Simulation summary

According to GFN1-xTB (tight binding), In<sub>5</sub>PAs<sub>4</sub> (I-4, tetragonal) (under biaxial strain of +1% in the (001) plane) has a strain-induced change in total energy of 0.844 meV atom⁻¹ and a direction-averaged in-plane stress σ<sub>ip</sub> (positive for tension) of 0.491 GPa. According to DFT-LDA, rock salt lead monoselenide (Fm-3m, cubic) (-3% strain applied along the [111] axis) has a strain-induced change in total energy of 3.493 meV atom⁻¹ and a uniaxial stress σ (positive in tension) of -1.432 GPa. According to MACE-MPA-0 (machine-learned potential), Mn<sub>2</sub>CoAgSb<sub>2</sub> (R3m, rhombohedral) (-2% strain applied along the [11-20] axis) has a strain-induced change in total energy of 1.518 meV atom⁻¹ and a uniaxial stress σ (positive in tension) of -1.236 GPa. According to PET-OMAD-S (machine-learned potential), palladium monoselenide (P6<sub>3</sub>/mmc, hexagonal) (+2% strain applied along the [0001] axis) has a strain-induced change in total energy of 2.010 meV atom⁻¹ and a uniaxial stress σ (positive in tension) of 1.827 GPa. At the DFT-LDA level, Sc2In3Al3N8 (Cmm2) (+1.5% shear strain between [100] and [001]) shows a strain-induced change in total energy of 0.763 meV atom⁻¹ and a shear stress of 1.267 GPa. According to DFT (PBEsol), MgZnO<sub>2</sub> (C2/m, monoclinic) (-3.6% strain applied along the [100] axis) has a strain-induced change in total energy of 11.08 meV atom⁻¹ and a uniaxial stress σ (positive in tension) of -9.755 GPa. According to MEAM (force field), 3C-SiC (F-43m) (+3% uniaxial strain along [110], other dimensions held) has a strain-induced change in total energy of 11.43 meV atom⁻¹ and a uniaxial stress σ (positive in tension) of 11.57 GPa. At the GFN1-xTB (tight binding) level, a two-dimensional crystal of platinum(IV) selenide (uniaxial strain of +2% in the sheet plane, transverse to the shortest primitive vector) shows a strain-induced change in total energy of 2.304 meV atom⁻¹ and a σ<sub>2D</sub> (uniaxial, tensile positive) of 0.929 N/m. At the PET-OMAD-S (machine-learned potential) level, ZrSi<sub>5</sub>N<sub>8</sub> (Pm, monoclinic) (ε<sub>biax</sub> = +3% in the (010) plane, all other strains zero) shows a strain-induced change in total energy of 30.12 meV atom⁻¹ and a direction-averaged in-plane stress σ<sub>ip</sub> (positive for tension) of 13.31 GPa. According to DFT (PBEsol), rock-salt SrTe (Fm-3m) (+2% uniaxial strain along [111], other dimensions held) has a strain-induced change in total energy of 1.878 meV atom⁻¹ and a uniaxial stress σ (positive in tension) of 1.093 GPa. According to PET-OMat-S (machine-learned potential), Ce<sub>3</sub>In (Pm-3m, cubic) (under biaxial strain of +1.5% in the (110) plane) has a strain-induced change in total energy of 3.829 meV atom⁻¹ and a direction-averaged in-plane stress σ<sub>ip</sub> (positive for tension) of 1.411 GPa. At the DFT-LDA level, Mg<sub>6</sub>CdZnSe<sub>8</sub> (Cmmm, orthorhombic) (ε<sub>biax</sub> = +1% in the (100) plane, all other strains zero) shows a strain-induced change in total energy of 1.924 meV atom⁻¹ and a direction-averaged in-plane stress σ<sub>ip</sub> (positive for tension) of 1.651 GPa. At the MACE-MPA-0 (machine-learned potential) level, 2H-copper indium oxide (under biaxial strain of -3.6% in the (0001) plane) shows a strain-induced change in total energy of 20.52 meV atom⁻¹ and a direction-averaged in-plane stress σ<sub>ip</sub> (positive for tension) of -6.830 GPa. At the PBE+D3(BJ) level, BiSbTe<sub>2</sub> (P3m1, trigonal) (-1.2% strain applied along the [1-100] axis) shows a strain-induced change in total energy of 0.642 meV atom⁻¹ and a uniaxial stress σ (positive in tension) of -0.511 GPa. At the PET-OMAD-S+D3(BJ) (machine-learned potential) level, chalcopyrite CuGaSe2 (I-42d) (-1.5% biaxial strain in the (001) plane) shows a strain-induced change in total energy of 2.170 meV atom⁻¹ and a direction-averaged in-plane stress σ<sub>ip</sub> (positive for tension) of -1.121 GPa. According to DFT (PBEsol), ScTlS<sub>2</sub> (P6<sub>3</sub>/mmc, hexagonal) (under biaxial strain of -2% in the (10-10) plane) has a strain-induced change in total energy of 6.715 meV atom⁻¹ and a direction-averaged in-plane stress σ<sub>ip</sub> (positive for tension) of -2.485 GPa. At the DFT-LDA level, WMoS3Se (P3m1) (+0.8% biaxial strain in the (0001) plane) shows a strain-induced change in total energy of 1.777 meV atom⁻¹ and a direction-averaged in-plane stress σ<sub>ip</sub> (positive for tension) of 2.251 GPa. According to DFT (PBEsol), YbMg<sub>2</sub>Sb<sub>2</sub> (P-3m1, trigonal) (under biaxial strain of -1.5% in the (0001) plane) (remark: 4f levels left out) has a strain-induced change in total energy of 4.048 meV atom⁻¹ and a direction-averaged in-plane stress σ<sub>ip</sub> (positive for tension) of -1.601 GPa. At the PET-OMat-S (machine-learned potential) level, Fe7Ni (P-6m2) (-2% uniaxial strain along [0001]) shows a strain-induced change in total energy of 4.787 meV atom⁻¹ and a uniaxial stress σ (positive in tension) of -7.530 GPa. According to SevenNet-0 (machine-learned potential), A15 Ta<sub>3</sub>Au (under biaxial strain of -3% in the (110) plane) has a strain-induced change in total energy of 18.93 meV atom⁻¹ and a direction-averaged in-plane stress σ<sub>ip</sub> (positive for tension) of -5.658 GPa. According to SevenNet-0 (machine-learned potential), GaAlN<sub>2</sub> (P3m1, trigonal) (under biaxial strain of -1% in the (0001) plane) has a strain-induced change in total energy of 2.949 meV atom⁻¹ and a direction-averaged in-plane stress σ<sub>ip</sub> (positive for tension) of -4.303 GPa. According to PET-OMat-S (machine-learned potential), NbWCN (Pmm2, orthorhombic) (under biaxial strain of -3% in the (010) plane) has a strain-induced change in total energy of 51.19 meV atom⁻¹ and a direction-averaged in-plane stress σ<sub>ip</sub> (positive for tension) of -25.86 GPa. According to PET-OMat-S (machine-learned potential), NaSn<sub>2</sub>As<sub>2</sub> (R-3m, rhombohedral) (ε<sub>biax</sub> = +1% in the (0001) plane, all other strains zero) has a strain-induced change in total energy of 1.745 meV atom⁻¹ and a direction-averaged in-plane stress σ<sub>ip</sub> (positive for tension) of 1.030 GPa. According to DFT (PBE), LaLuAl<sub>2</sub>O<sub>6</sub> (R3, rhombohedral) (ε<sub>biax</sub> = +1% in the (0001) plane, all other strains zero) has a strain-induced change in total energy of 2.871 meV atom⁻¹ and a direction-averaged in-plane stress σ<sub>ip</sub> (positive for tension) of 4.561 GPa. According to PET-OMat-S (machine-learned potential), VWN<sub>2</sub> (Pmn2<sub>1</sub>, orthorhombic) (under biaxial strain of +1.5% in the (001) plane) has a strain-induced change in total energy of 2.683 meV atom⁻¹ and a direction-averaged in-plane stress σ<sub>ip</sub> (positive for tension) of 2.996 GPa. At the DFT (PBEsol) level, HgZnSe2 (P3m1) (+1% biaxial strain in the (0001) plane, other dimensions held) shows a strain-induced change in total energy of 1.735 meV atom⁻¹ and a direction-averaged in-plane stress σ<sub>ip</sub> (positive for tension) of 1.168 GPa. According to DFT (PBEsol), Pt<sub>3</sub>In<sub>5</sub>Al (P3m1, trigonal) (-1% strain applied along the [0001] axis) (remark: doubtful) has a strain-induced change in total energy of 0.817 meV atom⁻¹. According to DFT (PBEsol), SiO2 (Fd-3m) (+2.4% uniaxial strain along [001]) has a strain-induced change in total energy of 2.477 meV atom⁻¹ and a uniaxial stress σ (positive in tension) of 2.055 GPa. According to PW91, Mg<sub>2</sub>Zn<sub>4</sub>SSe<sub>5</sub> (P3m1, trigonal) (ε<sub>biax</sub> = +1.6% in the (0001) plane, all other strains zero) has a strain-induced change in total energy of 4.317 meV atom⁻¹ and a direction-averaged in-plane stress σ<sub>ip</sub> (positive for tension) of 1.870 GPa. According to PET-OMat-S (machine-learned potential), BeFeNi<sub>2</sub> (P4/mmm, tetragonal) (ε<sub>biax</sub> = +2.25% in the (001) plane, all other strains zero) has a strain-induced change in total energy of 12.72 meV atom⁻¹ and a direction-averaged in-plane stress σ<sub>ip</sub> (positive for tension) of 8.369 GPa. At the PET-MAD-S 1.6 (machine-learned potential) level, GeSiCSn (Cm, monoclinic) (under biaxial strain of +3% in the (001) plane) shows a strain-induced change in total energy of 17.51 meV atom⁻¹ and a direction-averaged in-plane stress σ<sub>ip</sub> (positive for tension) of 4.901 GPa. At the PET-OMAD-S (machine-learned potential) level, YScInN<sub>3</sub> (Imm2, orthorhombic) (under biaxial strain of -0.8% in the (001) plane) shows a strain-induced change in total energy of 1.858 meV atom⁻¹ and a direction-averaged in-plane stress σ<sub>ip</sub> (positive for tension) of -2.941 GPa.